DFT results

Formula, Symmetry, System, Method, Remark, Transition level above valence band (-1/-2) [eV], Transition level below conduction band (-1/-2) [eV]
diamond cubic Si, Fd-3m, "Zn on Si's site next to Zn on Si's site, net spin 1 μB at charge -1 and 0 μB at charge -2", HISS, this method missed its lab check, 0.66, 0.76